Q: What does transition-state theory on r2SCAN+rVV10 give for the reaction Ti(NMe2)4 → Ti(NMe2)3* + NMe2* (Ti(NMe2)4 = tetrakis(dimethylamido)titanium) at a full inhibitor layer of acetylacetone (enol) (bound by Hacac → C5H7O2* + ½ H2; 2.5 per nm²) on bare Ru(0001) (1.57 nm² cell, gas at 10 Pa) (remark: not checked against measurements; from a constrained structure, not a true saddle; the inhibitors move aside, over an unknown barrier; with estimated vibrations)?
A: The log10 of the first-order pre-exponential factor for reaction of the adsorbed species in s⁻¹ at 250 °C is 8.1 and the base-10 logarithm of the unimolecular rate constant from the adsorbed state in s⁻¹ at 250 °C is -15.1.

Task: estimate the DD-RSH-CAM result for a Cd$_\text{W}$ center in 2H-tungsten disulfide (P6$_3$/mmc, No. 194).
Answer: E(-/0) - E$_{VBM}$ 0.34 eV, E$_{CBM}$ - E(-/0) 1.28 eV, E(2-/-) - E$_{VBM}$ 1.10 eV and E$_{CBM}$ - E(2-/-) 0.52 eV

Q: What does HSE06 give for the (Sn$_\text{Zn}$ + V$_\text{Zn}$) complex in zinc oxide (ZnO) (charge +2, spin 1, about Cs symmetry, nucleus: O with 3 Zn at 2.00 to 2.02 Å, with the most spin, mean of 2 alike)?
A: The ¹⁷O isotropic hyperfine coupling constant is -26.8 MHz, the anisotropic ¹⁷O hyperfine coupling constant b (A∥ = a + 2b) is -63.8 MHz, the nuclear quadrupole coupling constant of ¹⁷O is -13.6 MHz, the quadrupolar asymmetry parameter η$_Q$ is 0.02, the N↑ − N↓ in the atom's Voronoi cell is 0.876 electrons and the integrated s spin density inside the atomic PAW sphere is 0.013 electrons.

Task: estimate the r²SCAN result for ZrNi$_2$Si$_2$ (I4/mmm, No. 139) (relaxed using the r2SCAN functional).
Answer: ⟨v$_F$⟩ 5.62 ×10⁵ m/s

Q: What does RPBE//rev-vdW-DF2 give for the dissociation of Ta(NH$_3$)I$_4$* into Ta(NH$_2$)I$_4$* and H* on N-terminated ε-TaN(10$\bar{1}$1) (remark: this method puts whole depositions too far uphill)?
A: The ΔE$_r$ (each adsorbed species calculated separately) is -1.01 eV.

Task: estimate the DD-r2SCAN result for a S$_\text{O}$ center in monoclinic hafnium oxide (3-fold Hf-coordinated O site, mean distance 2.08 Å, total magnetic moment 0 μB for q = +6 and 1 μB for q = +5, metastable configuration for q = +6) (remark: it has rearranged away from the named sites; the same atoms are lower as another defect; one charge is never the lowest (negative U); an unsure charge correction; other motions may carry the capture; one vibration describes it poorly; such barriers missed their lab check, and real ones can be far lower).
Answer: Marcus-theory energy barrier to electron capture, initial charge +6 0.67 eV

Task: estimate the RPBE//rev-vdW-DF2 result for the surface reaction N(CH$_3$)$_2$(ads) + CH$_3$OH(ads) → HN(CH$_3$)$_2$(ads) + CH$_3$O(ads) on Mo(111) (remark: not checked against measurements).
Answer: ΔE$_r$ (each adsorbed species calculated separately) -0.67 eV

Q: What does r2SCAN with semicore states give for an O atom (bonded to 2 Ga and 1 Zn at 1.85 to 1.93 Å) in amorphous indium gallium zinc oxide with an atomic ratio of In:Ga:Zn = 1:3:2 (quenched sample no. 7, free of defects) (remark: such values missed their lab check; a learned potential made the glass)?
A: The ¹⁷O QCC (C_Q) is 5.46 MHz.

Q: What does PBEsol give for wurtzite GaN with Zn on 16.7% of the cation sites and Si on 16.7% of the cation sites ((0001) film at +2% biaxial strain, one quasi-random Ga32Zn8Si8N48 cell, single domain) (remark: the same calculation in r2SCAN+rVV10 missed its lab check)?
A: The piezoelectric strain coefficient d$_{33}$,f of a clamped thin film, normal to the film plane is 2.93 pm/V.

Task: estimate the LDA on r2SCAN+rVV10 geometries result for a metal–ferroelectric–metal stack (P4mm PbTiO$_3$ (001) film, RhAl (001) electrodes with Rh termination, short-circuited) (16 cation planes thick, ending in TiO2 below and PbO above, CsCl-type RhAl strained to fit the film, abrupt single-domain model, at the top electrode) (remark: the same calculation in r2SCAN+rVV10 missed its lab check; the electrode is strained by up to 7.8%; carriers spilled into the film in r2SCAN+rVV10, so barriers and fields reflect a pinned band edge, not the interface; includes any change in the interface's bonding).
Answer: electron barrier change ΔΦ$_n$ upon polarization switching (away from the electrode minus toward it) 0.18 eV

Q: What does HSE06 on r2SCAN geometries give for a Ga atom (bonded to 5 O; 3.75 Å from the defect) at an O vacancy (charge +2; the missing O was bonded to 3 In; nearest metals In at 1.9 Å, In at 2.3 Å, In at 2.3 Å, Ga at 3.0 Å and Ga at 3.5 Å) in amorphous InGaZnO$_4$ generated with a cooling rate of 3 K/ps (remark: such values missed their lab check; a learned potential made the glass)?
A: The ⁷¹Ga C_Q is 6.6 MHz.

Task: estimate the r2SCAN+rVV10 result for a Cl atom (bonded to Ti of the surface) of the adsorbed product of the step SiMe3Cl → SiMe3* + Cl* on bare, unpassivated (100) TiN (adsorbed at a surface density of 0.86 × 10¹⁴ per cm²) (remark: the product may have lower forms).
Answer: Cl–Ti(surf) bond length 2.39 Å and vertical distance above the highest heavy atom of the adsorbate-free surface 2.4 Å

Task: estimate the r2SCAN+rVV10 result for the etch step (*O)SnF3 + HF(g) + H2O(g) → *OH + H2O(g) + SnF4(g) (HF breaking the last Sn-O back bond, with H2O as the proton's relay; once the site has reacted with 2 HF; Sn in place of the reacting Si atom; the site also has a dative bond to *OH) on α-cristobalite SiO2(101) with 4.9 single silanols per nm² (1.63 nm² cell) (remark: this method missed its lab check on barriers; a barrierless path may exist; a higher saddle may lie on the way; the saddle covers only a later part of the step).
Answer: relative TS energy (separated reactants = 0) -0.72 eV

Task: estimate the RPBE on r2SCAN+rVV10 geometries result for single Mg atom on freestanding pristine graphene (remark: the same calculation in r2SCAN+rVV10 missed its lab check).
Answer: maximum binding energy over all sites, relative to the free atom (positive = bound) -0.05 eV and relative energy of the permeation transition state (reference: isolated atom) 9.94 eV

Task: estimate the rev-vdW-DF2 result for the ZrS$_2$-on-GaSe bilayer (parallel, AbbA BcA → AbbA CaB sliding) (atomic planes listed from the bottom, A/B/C for anions, layers strained to share one in-plane unit cell) (remark: not checked against measurements; sensitive to the choice of valence shells).
Answer: interlayer binding energy (in AbbA BcA stacking) 17.40 meV/Å², sliding barrier (out of AbbA BcA stacking) 20.88 meV per unit cell, sliding barrier per area (out of AbbA BcA stacking) 1.743 meV/Å², sliding barrier (out of AbbA CaB stacking) 5.92 meV per unit cell and peak interlayer shear stress (out of AbbA BcA stacking) 343 MPa

Task: estimate the HSE06 + Boltzmann transport with a constant mean free path result for CsCl-type LiAg (relaxed using the r2SCAN functional) (remark: the same calculation in r2SCAN missed its lab check).
Answer: weak-field ordinary Hall coefficient at 295 K -1.18 ×10⁻¹⁰ m³/C